{"formula": "a regular Si-Si bond with added 2 H near the interface of SiO2 on Si(001)", "case": "0.2 Å into the amorphous SiO2 from interface 2", "xc": "TASK", "remark": "one site in one model; one charge is only metastable; the passivant doesn't stay bonded at the defect; the same calculation in HSE06 missed its lab check", "(+2/0) charge transition level above the Si VBM [eV]": -1.26}
{"formula": "O-MoO2Br*-bearing amorphous SiO2 surface with 4.1 OH per nm², made by O-H* + MoO2Br2 → O-MoO2Br* + HBr", "case": "reaction MoO2Br* + H2 → MoHOBr(OH)*, 1.45 nm² periodic slab model", "xc": "HSE06-D3(BJ)//r2SCAN+rVV10", "remark": "not checked against measurements; a lower path may exist; one patch of a glass that a learned potential made; the slab has a lower form", "energy barrier with respect to the adsorbed state [eV]": 1.49, "transition-state energy relative to the separated reactants [eV]": 1.32}